polar orthorhombic HfO₂ [Pca2₁], native O interstitial, charge +1, spin 1/2, about C1 symmetry, nucleus: Hf with 7 O at 2.03 to 2.25 Å, 4.56 Å from the atom with the most spin by hybrid DFT (HSE06) (remark: this charge is never the stable one; the electron may be partly the host's own; the isotropic part lacks core polarization) => smallest-magnitude principal value of the ¹⁷⁷Hf hyperfine tensor 4.13 MHz, intermediate-magnitude principal value of the ¹⁷⁷Hf hyperfine tensor 4.18 MHz, ¹⁷⁷Hf A-tensor eigenvalue of largest magnitude 6.71 MHz
ordered Hf₀.₅Zr₀.₅O₂ [Pc], La on the Zr site, polar orthorhombic phase, Hf and Zr in alternate (001) planes, charge +2, spin 3/2, about C1 symmetry, nucleus: Hf with 7 O at 2.02 to 2.32 Å, 5.11 Å from the atom with the most spin by hybrid DFT (HSE06) (remark: a lower, rearranged state exists; the ground state is unsure; the defect's images may have set the spin's place; the isotropic part lacks core polarization) => smallest-magnitude principal value of the ¹⁷⁷Hf hyperfine tensor -8.08 MHz, intermediate-magnitude principal value of the ¹⁷⁷Hf hyperfine tensor -8.55 MHz, ¹⁷⁷Hf A-tensor eigenvalue of largest magnitude -9.38 MHz